{"compound": "ScVFe4", "space_group": "P-3m1", "method": "PBE", "largest spin moment on one atom [μB]": 1.800}